## HfZrO4 (space group Pc, no. 7), Sc_{Hf}-Ta_{Hf} associate, polar orthorhombic phase, Hf and Zr in alternate (001) planes, charge -1, spin 1/2, about C1 symmetry, nucleus: Sc with 7 O at 2.07 to 2.39 Å, part of the defect, 3.52 Å from the atom with the most spin
hybrid DFT (HSE06) results
remark: not checked against measurements
quadrupole coupling eQVzz/h of ⁴⁵Sc: -12.6 MHz
field-gradient asymmetry η: 0.79